DFT results

According to r²SCAN, MgHgS2 (R3m, no. 160) has a mean atomic volume of 24 Å³ per atom.